Calculated properties

We ran RPA@r2SCAN on tetragonal AlNi2CaAs [#119] and found that its formation enthalpy is -0.44 eV atom⁻¹.
When InNbO4 [P2/c] (-1.6% uniaxial strain along [100]) is calculated with mBJ, the theoretical min. direct gap is 4.306 eV.
We ran LAK on tetragonal PdZrSc2 [#123] (+1% biaxial strain parallel to (001)) (remark: doubtful: the average over energy may be far from the value at the Fermi level itself, and can even change the other way) and found that its DOS within ~0.2 eV of EF is 1.040 states/eV per atom.
We ran r2SCAN+D3(BJ) on triclinic As2SO2 [#1] (P1 configuration, 44% heteroatomic pairs) and found that its energy per atom referenced to the C2 atomic arrangement is -19.68 meV atom⁻¹.
We ran r2SCAN-L on monoclinic MgSe2 [#15] (remark: doubtful) and found that its V/N is 24.6 Å3/atom.
When AgPtAu6 [I4/mmm] (+2.25% biaxial strain in the (110) plane) is calculated with r²SCAN, the a is 4.138 angstrom, the c is 16.32 angstrom, the density ρ is 17.67 g/cm^3, the mean nearest-neighbor separation is 2.847 angstrom, the distance from silver to the closest atom in its first coordination shell is 2.847 angstrom and the longest Ag bond length in the first coordination shell is 3.004 angstrom.
We ran GGA-PBEsol on trigonal LaBaNaBr6 [#143] and found that its V/N is 29.6 Å3/atom.
When AuTaBr6 [R-3] is calculated with HSE, the a is 6.737 angstrom, the c is 18.30 angstrom, the density ρ is 5.937 g/cm^3, the mean nearest-neighbor separation is 2.559 angstrom, the distance from tantalum to the closest atom in its first coordination shell is 2.515 angstrom and the longest Ta bond length in the first coordination shell is 2.515 angstrom.
When triclinic IBr3 [#2] (fixed ICl3 cell) is calculated with HSE06+D3, the theoretical energy band gap is 2.05 eV.
We ran HSE03 on triclinic FeCuBr2I2 [#1] (+1% biaxial strain parallel to (001)) (remark: doubtful) and found that its CBM effective mass is 7.27 m_e.
When orthorhombic AlCo2Mo2 [#71] is calculated with EAM (force field) (remark: doubtful: the cell is unstable against strain in DFT), the G_Hill is 58.96 GPa, the Young's modulus (Voigt–Reuss–Hill average) is 160.4 GPa, the VRH Poisson's ratio is 0.360, the vL (polycrystal) is 5.899 km/s, the transverse sound velocity vt of the polycrystalline aggregate is 2.757 km/s and the elastic Debye temperature θD is 379.7 K.
When tetragonal VTa2 [#139] is calculated with AM05, the DOS within ~0.2 eV of EF is 1.552 states/eV per atom and the Fermi velocity averaged over the Fermi surface is 3.940 10⁵ m/s.
We ran HLE16 on KAgHgS2 [C2/m] and found that its CBM effective mass is 0.43 m_e.
We ran CHGNet 0.3.0 (machine-learned potential) on tetragonal calcium squarate [#141] (under uniaxial strain of -1.6% in the [100] direction) and found that its E(ε) − E(0) is 0.892 meV atom⁻¹ and its σ (uniaxial, tension positive) is -1.376 GPa.
We ran r2SCAN+rVV10 on Ir2CoPdSi2 [P3m1] and found that its net magnetization is 0.17 μB per atom.
When NpAsS [P4/nmm] is calculated with WC, the net magnetization is 1.19 μB per atom.